First-principles data

[r²SCAN+rVV10] tetragonal TiSnO₃: net magnetization = 0.0 μB per atom
[r²SCAN+rVV10] Cs₂RbAlAs₂ (Ibam, #72): net magnetization = 0.0 μB per atom
[HSE06+D3] InGaS3 (Ama2): net magnetization = 0.0 μB per atom
[r2SCAN] LiLuAl2 (F-43m): net magnetization = 0.0 μB per atom